First-principles data

1. monoclinic ZrO$_2$ in P2$_1$/c, No. 14, $\mathrm{W_{Zr}}$ center, charge -1, spin 3/2, about C1 symmetry, nucleus: Zr with 7 O at 2.05 to 2.27 Å, 3.18 Å from the atom with the most spin: PBEsol on HSE06 geometries (remark: hardly checked against measurements for such a metal; the isotropic part is numerically unsure by about 3 MHz; the isotropic part lacks core polarization) ⁹¹Zr isotropic hyperfine coupling constant -4.10 MHz
2. perovskite cell of 8 SrHfO$_3$ units with 1 of its hafnium atoms replaced by germanium, stress-free, space group P-1, pseudocubic axes a ≤ b ≤ c, single domain at 0 K and fixed strain: PBEsol (remark: the same calculation in r2SCAN+rVV10 missed its lab check; functionals give different space groups) min. principal dielectric constant (static) 28.2, principal static dielectric constant ε$_2$ (ε$_1$ ≤ ε$_2$ ≤ ε$_3$) 28.4, highest principal value of the static permittivity tensor 42.1
3. the reaction Ir(CH3C(O)CHC(CH2)O)(acac)* → Ir(acac)* + CH3C(O)CHC(CH2)O* on Ir(100), acac: acetylacetonate: optB88-vdW//rev-vdW-DF2 (remark: the same calculation in rev-vdW-DF2 missed its lab check; the barrier may be far too high, as the path may not begin at the reactant's lowest pose) forward activation barrier from the adsorbed reactant 1.08 eV
4. bare tetragonal SrTiO3(001), TiO2-ended, ordered monolayer of the phosphonic acid C12H27O3P (R-PO(OH)2 → RPO3H* + H*, R = dodecyl, H* on a surface anion), 3.3 molecules per nm², 1 per cell: rev-vdW-DF2 (remark: not checked against measurements) per-molecule reaction energy ΔE$_r$ (from the uncoated surface and gaseous reactant, ΔE$_r$ < 0 favorable) -4.04 eV, ΔE$_{rxn}$ per unit area (vs uncoated surface + gas, negative if exothermic) -13.4 eV/nm²
5. GeS$_2$ with an amorphous structure, one CH4 molecule, at one cell's bottleneck, centred 2.3 Å from the nearest atom of the undisturbed glass, closest contact H to S 2.63 Å: transition-state theory on r2SCAN+rVV10 (remark: not checked against measurements; a learned potential made the glass; the top is approximate, as no saddle converged; uncertain by an order of magnitude or more; a real film may be far more permeable) log10 of that cell's dilute-gas permeability in mol/(m s Pa) at 25 °C -24.4, log10 of that cell's dilute-gas permeability in mol/(m s Pa) at 200 °C -20.8, log10 of that cell's dilute-gas permeability in mol/(m s Pa) at 400 °C -18.9
6. amorphous gallium-zinc oxide (1:5 Ga:Zn), O atom (neighbours Zn at 1.87 Å (which has 4 O), Ga at 1.87 Å (3 O), Zn at 1.91 Å (4 O); 2.42 Å from the defect) at an O vacancy (charge 0; the missing O was bonded to 1 Ga and 3 Zn; nearest metals Ga at 1.5 Å, Zn at 1.6 Å, Zn at 2.7 Å, Zn at 2.8 Å and Zn at 3.1 Å), 1 eV broadening, energy scale calibrated to ZnO's measured peak: r2SCAN with a full core hole (remark: such values missed their lab check; a learned potential made the glass) X-ray absorption onset E$_{onset}$ at the O K edge (0.25 Mb criterion) 531.91 eV, O K-edge absorption centroid position in the 528–548 eV window 538.94 eV, O K-edge XAS peak position (1st of 2 peaks) 536.3 eV, O K-edge XAS peak position (peak 2 of 2) 545.6 eV
7. theta-Al2O3 in C2/m, N on O's site next to a vacancy of Al, charge -2, spin 1, on the Al site with 4 O at a mean 1.77 Å and the O site with 3 Al at a mean 1.83 Å, about Cs symmetry, nucleus: O with 4 Al at 1.80 to 2.03 Å, 2.68 Å from the atom with the most spin, mean of 2 alike: r2SCAN on HSE06 geometries nuclear quadrupole coupling constant of ¹⁷O -0.93 MHz, net spin within the atom's Voronoi cell 0.025 electrons
8. bond-breaking step that turns adsorbed CH$_3$CH into adsorbed CH$_3$C plus hydrogen adatom on Hf/N-terminated HfN(100): rev-vdW-DF2 r(C···H) of the scissile bond in the transition structure 1.73 angstrom, rigid-slab imaginary frequency at the first-order saddle point, given as a positive number 815 cm^-1, net atomic Bader charges summed over the adsorbate in the transition state -0.59 e, ZPVE correction to the forward barrier height -0.10 eV
9. elementary step Al(CH$_3$)$_3$* → Al(CH$_3$)$_2$* + CH$_3$* over the Al/Rh termination of RhAl(110) after deposition of 15.8 Al atoms per nm², 1.01 nm² cell: harmonic transition-state theory on RPBE//rev-vdW-DF2 (remark: the surface itself rearranges) 200 °C forward rate constant, log10(k/s⁻¹) 12.6, 300 °C forward rate constant, log10(k/s⁻¹) 12.7, 400 °C forward rate constant, log10(k/s⁻¹) 12.7, log10 of the reverse rate constant in s⁻¹ at 300 °C, per site at unit coverages 9.1, log10 of the reactive uptake coefficient per gas-surface collision at T = 300 °C -3.5
10. Li-doped ZnTe (F-43m, 6.25% of Zn sites substituted, 1.1×10²¹ cm⁻³), periodic array of neutral dopants, at the undoped r2SCAN+rVV10 lattice, no spin-orbit coupling: r²SCAN (remark: not checked against measurements) band velocity renormalization v/v$_{undoped}$ at the Fermi surface (corrected for Brillouin-zone folding) 0.94, Bloch character of the unfolded band at the Fermi energy 93 %, projection of the band onto Li atoms at the Fermi surface 0.8 %, site-projected band weight at the Fermi surface (replaced atom, before doping) 1.1 %
11. transition state of the gas-phase oxidative addition Pt(CH3)2(cod) + GeH4 → PtH(GeH3)(CH3)2(cod), singlet path; cod: 1,5-cyclooctadiene: ωB97X-D3(BJ) Ge···H separation in the bond undergoing cleavage 1.65 angstrom, Mayer bond order of the breaking Ge–H bond 0.67, forming Pt–Ge bond length 2.71 angstrom, MBO(Pt···Ge) for the bond being formed 0.36, forming Pt–H bond length 1.79 angstrom, MBO(Pt···H) for the bond being formed 0.26
12. hexagonal La$_2$O$_3$ in P$\bar{3}$m1, No. 164, ($\mathrm{Al_{La}}$–$\mathrm{V_{O}}$) defect complex, charge +1, spin 1/2, on the O site with 6 La at a mean 2.73 Å, about Cs symmetry, nucleus: La with 6 O at 2.34 to 2.70 Å, with the most spin: DD-PBE0 on HSE06 geometries net spin within the atom's Voronoi cell 0.179 electrons
13. β-Ga$_2$O$_3$, ($\mathrm{Ca_{Ga}}$–$\mathrm{Fe_{Ga}}$) defect complex, charge +1, spin 3/2, on the Ga site with 6 O at a mean 2.00 Å and the Ga site with 6 O at a mean 2.00 Å, about C1 symmetry, nucleus: O with 1 Fe at 1.74 Å, 1 Ga at 1.92 Å and 1 Ca at 2.28 Å, 1.74 Å from the atom with the most spin: r2SCAN on HSE06 geometries (remark: the ground state is unsure; in a test radical the isotropic part was over 25% off the all-electron value) ¹⁷O isotropic hyperfine coupling constant -14.6 MHz, ¹⁷O anisotropic hfi parameter (A∥ − a)/2 9.11 MHz
14. near-surface diffusion of atomic F into the Cu(111) slab, 2.0 F atoms/nm², from its most stable site up to 2.15 Å deep to that 2.15 to 4.3 Å deep: r2SCAN+rVV10 on rescaled rev-vdW-DF2 geometries (remark: not checked against measurements; the saddle leads to a state with a displaced host atom; not the effective barrier, as the route passes a lower minimum that would trap the atom) energy of the saddle point relative to the starting site, without zero-point energy 0.58 eV
15. Ru$_2$Al$_3$ in I4/mmm, No. 139, vacancy-mediated migration of indium, on Al's site, paired with a vacancy of Al: PBEsol on r2SCAN geometries (remark: the same calculation in r2SCAN missed its lab check; an upper bound) activation energy of diffusion at a fixed vacancy concentration 1.06 eV
16. 4H-SiC in P6$_3$mc, No. 186, $\mathrm{Ta_{Si}}$ center, 4H polytype, charge -1, spin 1, on the quasi-cubic site of Si, about C3v symmetry, nucleus: Si with 4 C at 1.83 to 1.90 Å, 3.14 Å from the atom with the most spin, mean of 6 alike: r2SCAN on HSE06 geometries net spin within the atom's Voronoi cell 0.023 electrons
17. HF$_2$⁻-mediated Si–O bond scission in the SiO$_2$ model cluster SiF$_3$-OSiH$_3$ in water, no further explicit waters, etchant at 1 mol/L, associative path: LC-ωPBE-D3(BJ)/SMD//B3LYP-D4 (remark: this method missed its lab check; with so few waters the barrier may be far off) effective activation Gibbs energy at 25 °C (maximum rise above the lowest preceding minimum, reactants included) 60.0 kJ/mol, lg(k/s⁻¹) per bond from Eyring theory at 25 °C and c(etchant) = 1 mol/L 2.3
18. AlH$_2$* → AlH* + H* on Al/Cu-terminated θ-CuAl$_2$(101): harmonic transition-state theory on RPBE//rev-vdW-DF2 200 °C forward rate constant, log10(k/s⁻¹) 10.9, 300 °C forward rate constant, log10(k/s⁻¹) 11.3, 400 °C forward rate constant, log10(k/s⁻¹) 11.6, log10 of the reverse rate constant in s⁻¹ at 300 °C, per site at unit coverages 9.2
19. IrAl in Pm$\bar{3}$m, No. 221, Ar bound to the Ir vacancy, Ar next to 8 Al and 6 Ir: r2SCAN+rVV10 on rescaled r2SCAN geometries (remark: not checked against measurements; the real crystal is probably full of vacancies, unlike this ideal one; the small cell strains the interstitial, raising its energy) binding energy of interstitial argon to the vacancy excluding ZPE (positive for attraction) 7.07 eV, Ar–vacancy binding energy (relative to interstitial Ar, positive for attraction, with r2SCAN ZPE correction) 7.09 eV
20. BF$_3$ adsorbed on the clean Ti(0001) surface, coverage 0.84 per nm², intact: r2SCAN+rVV10 (remark: the slab's magnetism is unchecked; the slab's magnetism is probably much exaggerated; at best metastable, as a reacted form is lower in r2SCAN+rVV10) shortest B-Ti bond length between adsorbate and surface 2.40 angstrom, shortest F-Ti bond length between adsorbate and surface 2.20 angstrom, maximum change in B–F bond length upon adsorption 0.108 angstrom
21. wurtzite-type Al$_{0.75}$Sc$_{0.25}$N containing 2.08 at.% substitutional arsenic on an anion basis, stress-free, one quasi-random Al36Sc12N47As cell, uniform polarization reversal through the layered hexagonal structure: r2SCAN+rVV10 volume per cation site (TS) 21.67 Å^3, (c/a)_TS 1.272, computed E$_{gap}$ (at the transition state) 1.8 eV
22. H/Si(110) (1 ML, one H on each top Si), surface Si atom (bonded to 3 Si, and to Si of the adsorbate; level with the adsorbate-free surface's top heavy atom) beside the adsorbed product of the step Si-H* + SiH3(NiPr2) → Si-SiH3* + HNiPr2, coverage 0.80 per nm²: r2SCAN+rVV10 (remark: the product may have lower forms) shortest Si–Si bond length 2.35 angstrom, maximum Si–Si bond length 2.36 angstrom, Si–Si bond length to the adsorbate 2.35 angstrom
23. amorphous indium-zinc oxide (1:5 In:Zn), O atom (bonded to 5 Zn at 1.97 to 2.46 Å), defect-free, quenched sample 4: LAK on r2SCAN geometries (remark: such values missed their lab check; a learned potential made the glass) ¹⁷O quadrupole coupling constant (C_Q) 1.80 MHz
24. conversion of adsorbed N$_2$H$_4$ to adsorbed NH$_2$NH plus adsorbed hydrogen on Ru(0001) covered beforehand by 1.3 DMBD per nm², 1.59 nm² cell, dmbd: 2,3-dimethylbutadiene: optB88-vdW//rev-vdW-DF2 (remark: not checked against measurements) reaction energy with each species adsorbed separately -0.55 eV
25. decomposition of SiH$_2$Cl* into SiHCl* and H* over Si/Ti-terminated TiSi$_2$(131) in the C54 phase (lattice constants ordered a < b < c): r2SCAN+rVV10//rev-vdW-DF2 (remark: not checked against measurements) reaction energy with each species adsorbed separately -0.26 eV
26. the reaction SiHCl3* → SiHCl2* + Cl* on Co/Si-terminated CoSi(100) precovered with 13.7 Si per nm², 1.17 nm² cell: RPBE//rev-vdW-DF2 (remark: the saddle is mainly another motion than the bond's breaking) reverse reaction barrier with respect to separately adsorbed products 2.24 eV, transition-state energy referenced to the vapour-phase reactant 1.18 eV
27. Si (Fd-3m) with Ti on 3.12% of the Si sites (1.5×10²¹ cm⁻³), periodic array of neutral dopants, at the undoped r2SCAN lattice, no spin-orbit coupling: HSE06 on r2SCAN geometries (remark: not checked against measurements) ΔE$_V$ on doping (host-core aligned) -0.205 eV, unfolded spectral weight of the valence band maximum 85 %, titanium character of the valence band edge 20 %, ΔE$_C$ on doping (host-core aligned) -0.120 eV, unfolded weight at the conduction band edge E$_c$ 66 %, CBM weight on Ti 40 %
28. SiH$_3$Cl on the CO-modified Mo$_3$Si(110) slab (silicon termination, initial CO surface density 3.0 per nm²), 1.35 nm² cell: optB88-vdW//rev-vdW-DF2 (remark: the same calculation in rev-vdW-DF2 missed its lab check on clean surfaces) E$_{ads}$ (negative if bound) -1.39 eV, adsorption energy penalty vs. the clean surface (positive = weaker binding) 0.04 eV
29. CuAu-I ordered In$_{0.5}$Ga$_{0.5}$As in P$\bar{4}$m2, No. 115, ($\mathrm{Be_{Ga}}$–$\mathrm{H_{i}}$) defect complex, In and Ga in alternate (001) planes (the real alloy is mostly random), charge 0, Cs symmetry: PBEsol at r2SCAN's lattice (remark: the cell may be too small) length of the H–As bond at the defect center in a supercell of 64 lattice sites with single-k-point sampling 1.562 angstrom, length of the Be–H bond at the defect center in a supercell of 64 lattice sites with single-k-point sampling 1.839 angstrom
30. MoC in P$\bar{6}$m2, No. 187, vacancy-mediated migration of titanium, on Mo's site, paired with a vacancy of Mo: PBEsol on r2SCAN geometries (remark: the same calculation in r2SCAN missed its lab check) activation energy of diffusion at a fixed vacancy concentration 2.86 eV
31. elementary step CH$_3$CH(CH$_3$)NCHCHNC(CH$_3$)CH$_3$* + * → CH$_3$C(CH$_3$)NCHCH* + CH$_3$CH(CH$_3$)N* on Al-terminated Ni$_2$Al$_3$(10$\bar{1}$1): optB88-vdW//rev-vdW-DF2 (remark: not checked against measurements) reaction energy with each species adsorbed separately -0.51 eV
32. MoN in Pnma, No. 62, interstitial lithium ($\mathrm{Li_{i}}$) diffusion, axes b < c < a: PBEsol on r2SCAN geometries (remark: not checked against measurements; the perfect host can distort, which makes this less sure) migration energy along [010] 2.99 eV, upper limit on the migration energy for diffusion in all three dimensions 3.48 eV, formation energy of the highest transition state for Li migration, referenced to bulk Li 5.64 eV